Computed values

## CrIr$_{3}$ (No. 221), under uniaxial strain of +1.5% in the [111] direction, other dimensions fixed
DFT (LDA) results
magnetic moment: 0.26 μ_B/atom

## C$_{2}$Si$_{3}$ (No. 74)
DFT-PBEsol results
formation energy from the elements: 0.37 eV atom⁻¹

## HfSiC$_{2}$ (No. 160)
SevenNet-0 (machine-learned potential) results
B$_{0}$: 190 GPa

## LiSeAsS (Cm), +0.5% biaxial strain in the (100) plane
MN12-SX results
lowest photon energy hν with α ≥ 10 μm⁻¹: 1.061 eV
spectral reflectance at 589 nm: 35.55 %
real part of the complex refractive index at 589 nm: 2.784
absorption index k at 589 nm: 1.721
real part of the complex refractive index at 193 nm: 2.034
absorption index k at 193 nm: 1.366

## TaCrAl6 (P4/mmm)
DFT-HSE06 results
density of electronic states g(E) within roughly 0.2 eV on either side of the Fermi level: 0.173 states/eV per atom
spin polarization ratio near the Fermi energy: -14.93 %
highest spin moment of any atom: 2.989 μB

## Ni2Cu3 (Immm)
DFT-r2SCAN results
formation energy from the elements: 0.04 eV atom⁻¹

## MnIrP (No. 189)
DFT-HSE06 results
calculated band gap E$_{g}$: 0.00 eV

## SrCa$_{3}$Cu$_{4}$ (No. 156)
HISS results
mean atomic volume: 29.0 Å3/atom